First-principles data

tetragonal GeO<sub>2</sub>, N–H defect pair (N<sub>O</sub>–H<sub>i</sub>), charge 0, Cs symmetry, atom: the defect's H, with 1 N as neighbours by r²SCAN => on-site force constant (stiffest axis, with all other atoms held) 40.5 eV/Å², on-site force constant (middle axis, with all other atoms held) 6.58 eV/Å², on-site force constant (softest axis, with all other atoms held) 3.90 eV/Å², harmonic zero-point energy with H less that with D 100 meV
cleavage of the Si–N bond of the silicon nitride cluster model SiF<sub>3</sub>-NHSiH<sub>3</sub> by H<sub>3</sub>PO<sub>4</sub> in aqueous solution, associative pathway, 3 additional explicit waters, etchant concentration 1 mol/L by DLPNO-CCSD(T)/CBS//B3LYP-D4 plus ωB97M-V/SMD solvation (remark: this method missed its lab check) => Gibbs energy of the first intermediate relative to the separated reactants (adduct, 25 °C) 22.3 kJ/mol
Ge(110), with one H on each top Ge atom, etch step (*Ge)(*GeH)2Ge(OH) + H2O(g) → (*GeH)2Ge(OH)2 + *GeH (H2O breaking the Ge-Ge back bond), 1.36 nm² cell by r2SCAN+rVV10 (remark: not checked against measurements) => adsorption energy before reaction (negative if bound) -0.37 eV, reaction energy (from the separated reactants to the product) 0.30 eV
Si, Al–Ga defect pair (Al<sub>Si</sub>–Ga<sub>Si</sub>), total magnetic moment 0 μB for q = 0 and 1 μB for q = -1 by DD-r2SCAN + one-dimensional multiphonon theory with HSE06 coupling (remark: from an extrapolated curve; such values missed their lab check badly, and real capture can be far faster) => direct multiphonon capture cross-section at 300 K (electron capture at charge 0) 2.9e-18 cm²
dissociative electron attachment to gas-phase YCl<sub>3</sub>(THF) yielding YCl<sub>3</sub>⁻ and tetrahydrofuran, thf: tetrahydrofuran by r2SCAN-D4//ωB97X-D3(BJ) (remark: not checked against measurements) => thermochemical threshold energy at 0 K -0.03 eV
am-Ta<sub>2</sub>O<sub>5</sub> with a surface OH concentration of 4.7 per nm², O atom (in C3H8AlO2; bonded to H and Al) of the adsorbed product of the step O-AlMe(OiPr)* + H2O → O-Al(OH)(OiPr)* + CH4 (earlier: AlMe2(OiPr) monomer binds at O-H and loses Me as CH4), surface concentration Γ = 0.79 nm⁻² by HSE06 ΔSCF on r2SCAN+rVV10 geometries (remark: not checked against measurements; one small patch, and a learned potential made the glass; the surface is metastable, as it has a lower form; the product may have lower forms) => core-level O 1s binding-energy shift (relative to O bonded to 2 H in gaseous H2O) -4.05 eV
reaction IrO(MeCp)* → IrO* + (MeCp)* on Ir(100) by harmonic transition-state theory on r2SCAN+rVV10//rev-vdW-DF2 (remark: the same calculation in rev-vdW-DF2 missed its lab check on barriers) => log10 of the backward rate constant in s⁻¹ (300 °C, per site at unit coverages) -1.4
Nb ad-cluster of 4 atoms on Pt(111), lowest-energy geometry found, no chemical reaction with the support by RPBE (remark: the same calculation in r2SCAN+rVV10 missed its lab check) => binding energy per atom against isolated adatoms (positive if bound) -0.46 eV, energy to detach one atom as an isolated adatom -0.39 eV, energy per atom relative to the bulk metal 0.32 eV, binding energy per atom against free atoms (positive if bound) 6.06 eV, energy to split into adsorbed clusters of 2 and 2 atoms -0.03 eV
one HF molecule on free-standing graphene with a four-atom hole (one C and its three neighbours), at the top of the permeation barrier by RPBE-D3(0) on r2SCAN+rVV10 geometries (remark: the spin state depends on the k-mesh) => net spin moment 0.95 μB
4H-SiC [P6<sub>3</sub>mc, No. 186], S–C defect pair (S<sub>C</sub>–C<sub>i</sub>), quasi-cubic (k) C site, total magnetic moment 1 μB for q = +3 and 0 μB for q = +2, metastable configuration for q = +2 by DD-r2SCAN (remark: the pair isn't bound at some charges; other motions may carry the capture; such barriers missed their lab check, and real ones can be far lower) => Marcus capture barrier (electron capture at charge +3) 1.11 eV
reaction [Cd(H<sub>2</sub>O)<sub>7</sub>]²⁺ + Br⁻ ⇌ [CdBr(H<sub>2</sub>O)<sub>5</sub>]⁺ + 2 H<sub>2</sub>O in aqueous solution by LC-ωPBE-D3(BJ)/SMD//B3LYP-D4 with no outer waters (remark: the same calculation in ωB97M-V/SMD missed its lab check; the method's mean absolute error on like measurements is 10.4 log units) => log10 of the binding constant at 25 °C 12.0
BaTiO<sub>3</sub> [P4mm, No. 99], tetragonal perovskite, pulled along [101] with every other stress component zero by r²SCAN (remark: in r2SCAN the structure is unstable, or nearly so, even before it's strained) => volume change (at 1% tensile strain) 0.7 %, volume change (at 1.38% tensile strain) 1.0 %, volume change (at 1.75% tensile strain) 1.3 %, volume change (at 2.5% tensile strain) 1.9 %, volume change (at 5% tensile strain) 3.9 %, volume change (at 7.5% tensile strain) 6.1 %
CaO [Fm-3m, No. 225], stretched along [100], otherwise unconstrained by PBEsol (remark: the same calculation in r2SCAN missed its lab check; in r2SCAN an instability sets in before the peak) => ideal tensile strength (first peak of the true stress) 12.5 GPa
ZnTe, Sn atom occupying a Te lattice site, -2 charge state, 1 × 10²⁰ defects per cm³, excluding phonon scattering by free carriers by PBEsol (partly with r2SCAN force constants) + T-matrix and Boltzmann transport (remark: the same calculation in r2SCAN missed its lab check on dopants that give free carriers; the defect's scattering is probably a little low; the change in the bonds probably reaches beyond the atoms calculated) => lattice thermal conductivity at 200 K 21.3 W/(m K), lattice thermal conductivity at 400 K 11.2 W/(m K), lattice thermal conductivity at 600 K 7.12 W/(m K)
Sn-substituted GaSb (F-43m, Ga-site dopant fraction 6.25%, dopant concentration 1.1×10²¹ cm⁻³), periodic doping, neutral charge state, lattice vectors held at pristine r2SCAN+rVV10 values, SOC off by r²SCAN (remark: not checked against measurements; the sampled k-points may miss some valleys) => Fermi level above the conduction band edge 0.609 eV
pristine (100)-oriented Si<sub>0.5</sub>Ge<sub>0.5</sub> surface with p(2×2)-ordered asymmetric dimers, one impact of a neutral 15 eV Ar atom, incident along the normal, aimed at a point 0.1 Å from the highest Si atom, on a line that passes 0.10 Å from Si 0.9 Å below the top and 1.97 Å from Ge 3.1 Å below the top, slab at 0 K by r2SCAN molecular dynamics (remark: one trajectory, not a mean) => kinetic energy of the atoms that stay (at the run's end, after 508 fs) 4.80 eV, gain in potential energy (at the run's end, after 508 fs) 5.23 eV, energy carried off by the damping that stands for the surrounding solid (at the run's end, after 508 fs) 3.08 eV
the reaction H2* → 2 H* on Al-terminated θ-CuAl2(001) precovered with 7.5 I per nm², 1.46 nm² cell by optB88-vdW//rev-vdW-DF2 (remark: the same calculation in rev-vdW-DF2 missed its lab check on clean surfaces' barriers; the surface itself rearranges; the layer rearranges into a higher form than its reference, and a lower one may exist; may include a further rebuilding of the surface) => activation barrier from the adsorbed reactant 1.33 eV, reverse activation barrier from the separately adsorbed products 1.02 eV, energy of the transition state relative to the gas-phase reactant 1.24 eV, energy of the transition state less that on the clean surface, both relative to the gas 0.63 eV
aminated monoclinic HfO<sub>2</sub>(001) with 3.8 bridging NH<sub>2</sub> per 100 Å² and 3.8 bridging OH per 100 Å², recoil ejection of O from the surface, primary knock-on atom O, 1.25 Å deeper than the outermost atom, 2 O–Hf bonds to the slab, directed along the normal toward vacuum, 1.06 nm² cell, 0 K by r2SCAN molecular dynamics (remark: not checked against measurements) => threshold recoil energy 10.8 eV, ratio of the threshold recoil energy to the frozen-atom removal energy 1.12
beta-Ga<sub>2</sub>O<sub>3</sub>, C–vacancy defect pair (C<sub>O</sub>–V<sub>O</sub>), net charge -1, spin state S = 1/2, lattice sites: O (3 × Ga, d<sub>avg</sub> = 1.91 Å) and O (4 × Ga, d<sub>avg</sub> = 2.01 Å), symmetry ~Cs by DD-PBE0 on HSE06 geometries (remark: this charge is never the stable one) => net spin on all the C atoms 0.05 electrons, net spin on all the Ga atoms 0.63 electrons, net spin on all the O atoms 0.32 electrons
V_O + 2 H near the a-ZrO<sub>2</sub>/a-SiO<sub>2</sub> interface, 1.2 Å into the a-ZrO<sub>2</sub> from interface 1 by HISS (remark: one site in one model; the defect moves or rebonds away from this site; a lower structure may be missing; not checked against measurements) => binding energy (positive if bound) relative to 2 free H atoms (charge +2 before and after) 4.00 eV
Ti–N bond cleavage in TiF<sub>3</sub>-NH<sub>2</sub> (a cluster model of the oxidized titanium nitride surface) by F⁻ in aqueous solution, 3 additional explicit waters, etchant concentration 1 mol/L, via initial coordination of the entering group to the metal by PBE0-D3(BJ)/SMD//B3LYP-D4 (remark: this method missed its lab check; the change with temperature is unreliable; the metal has fewer neighbors than in many solids, so may react far more easily than its film; the metal may hold too few waters; ωB97M-V's barriers on metals are below measured ones) => log10 of the Eyring rate per bond in s⁻¹ (80 °C, 1 mol/L of etchant) 7.2
GaN, As–Mn defect pair (As<sub>N</sub>–Mn<sub>Ga</sub>), charge +1, spin 3/2, about Cs symmetry, nucleus: Mn with 3 N at 1.89 to 1.90 Å and 1 As at 2.28 Å, part of the defect and with the most spin by r2SCAN on HSE06 geometries (remark: not checked against measurements) => quadrupole coupling eQVzz/h of ⁵⁵Mn -76.1 MHz
low-density non-crystalline InGaZnO<sub>4</sub> (mass density 4.75 g/cm³), metal with a share of the trapped electrons at interstitial H (charge -1; with two electrons trapped on metals) by HSE06 on r2SCAN geometries (remark: such values missed their lab check; a learned potential made the glass; some sites may ionize in a larger cell; some sites aren't minima in HSE06; most sites include a lasting rearrangement of the glass; most sites are probably less stable than at charge +1) => size of the quadrupole coupling C_Q of ⁷¹Ga (mean over 6 sites where that is Ga) 21.3 MHz, size of the quadrupole coupling C_Q of ⁷¹Ga (lowest of 6 sites where that is Ga) 17.4 MHz, size of the quadrupole coupling C_Q of ⁷¹Ga (highest of 6 sites where that is Ga) 25.8 MHz, scatter (1σ) of the size of the quadrupole coupling C_Q of ⁷¹Ga (over 6 sites where that is Ga) 3.5 MHz
Al<sub>3</sub>Hf [I4/mmm, No. 139], isolated [110] nanowire with a diameter of 0.97 nm, made, D0₂₂ phase, 24 atoms per 1D unit cell, Al<sub>18</sub>Hf<sub>6</sub> by r²SCAN (remark: this method missed its lab check on elements' work functions) => work function 4.02 eV
Si_2O≡Si• dangling bond with added SH, near the HfSiO<sub>4</sub>/Si(001) interface, 0.6 Å inside the Si from interface 2, where its bottom (001) surface meets HfSiO<sub>4</sub> by r²SCAN (remark: one site in one model; the site was built around H, so may be tight; a lower structure may be missing; not checked against measurements) => passivation reaction energy (negative if exothermic) exchanging atoms with orthorhombic S8 and H2 molecules (Fermi level at mid-gap of Si) -1.33 eV, passivation reaction energy (negative if exothermic) from H2S, releasing 1/2 H2 (Fermi level at mid-gap of Si) -1.04 eV
transition state of the gas-phase protolysis ScCp2Cl + N2H4 → Sc(NH2NH)CpCl + CpH, on the singlet potential energy surface by ωB97X-D3(BJ) => magnitude of the imaginary frequency 1143 cm-1, total Hirshfeld charge on the first reactant's atoms -0.13 e
bare GaAs(110), Al atom (bonded to 2 C and Cl, and to As of the surface) of intact adsorbed AlMe2Cl, coverage 0.74 per nm² by PBEsol ΔSCF on r2SCAN+rVV10 geometries (remark: not checked against measurements) => core-level Al 2p3/2 binding-energy shift (relative to Al bonded to 2 C and Cl in gaseous AlMe2Cl) -2.35 eV
Si<sub>2</sub>CN<sub>4</sub> [Aea2, No. 41], Re atom occupying a C lattice site by DD-RSH-CAM => distance from the Re atom to its nearest neighbour, N (charge +3) 1.67 Å, displacement of the Re atom from the lattice site (charge +3) 2.06 Å, distance from the Re atom to its nearest neighbour, N (charge +2) 1.68 Å, displacement of the Re atom from the lattice site (charge +2) 1.06 Å, distance from the Re atom to its nearest neighbour, N (charge +1) 1.69 Å, displacement of the Re atom from the lattice site (charge +1) 1.07 Å
MgO [Fm-3m], Sc on Mg's site next to a vacancy of O, charge 0, spin 1/2, about C2v symmetry, nucleus: O with 6 Mg at 2.07 to 2.11 Å, 4.61 Å from the atom with the most spin, mean of 2 alike by HSE06 => principal ¹⁷O hyperfine value (smallest in size) 3.94 MHz, principal ¹⁷O hyperfine value (middle in size) 4.03 MHz, principal ¹⁷O hyperfine value (largest in size) 4.81 MHz, core-polarization part of the isotropic ¹⁷O hyperfine coupling -0.21 MHz
N(CH<sub>3</sub>)<sub>2</sub> adsorbed on the mixed aluminum/rhodium-terminated (110) face of RhAl already covered with 5.9 phosphorus atoms per square nanometer, surface cell area 1.01 nm² by rev-vdW-DF2 (remark: this method missed its lab check on clean surfaces; the surface itself rearranges) => formation energy (against CH4(g), NH3(g) and H2(g)) 1.21 eV, change in adsorption energy from the clean surface (positive if weaker) -0.14 eV
bilayer of GaSe-type Ga2SSe (S-Ga-Ga-Se from the bottom) on GaS midway between AbbA BccB and AbbA CaaC stacking, bottom-up stacking notation, uppercase anions, strained into a commensurate 1×1 cell by rev-vdW-DF2 (remark: not checked against measurements) => electrostatic potential step (vacuum above minus below) 249.6 mV
gas-phase reaction Mo(MeCp)(CO)(NO) + Si(CH3)(OSiH3)3 → Mo(Si(OSiH3)3)(MeCp)(CH3)(CO)(NO), second reactant: a molecular model of a methyl; surface modeled: a low-k organosilicate by PW6B95-D3(BJ)//ωB97X-D3(BJ) (remark: not checked against measurements; part of the path wasn't followed, so the barrier may be higher) => activation enthalpy at 298 K (from separated reactants, singlet path) -16.9 kJ/mol